Formula & Symmetry & System & Functional & Remark & E$_{vac}$ − E$_{F}$ [eV] \\
\hline
Mg$_{2}$ZrRh & I4/mmm, #139 & (100) surface plane, 10.7 Å film & HISS & - & 3.72 \\
La$_{5}$Ir$_{2}$Zn$_{5}$ & - & (100) film, about 12 Å thick (on the ordered crystal's own axes), with Nd for the outermost La & PBEsol & doubtful: the cells may differ in a second way, such as a distortion that only some of them made, so their differences needn't come from the stated change & 2.80 \\
AgCu$_{2}$Sn$_{4}$ & R$\bar{3}$m, #166 & (10$\bar{1}$1) surface plane, 11.2 Å film & r2SCAN & - & 4.32 \\
MgPdAu$_{6}$ & Fmmm, #69 & (110) surface plane, 7.0 Å film & HSE06 & - & 4.97 \\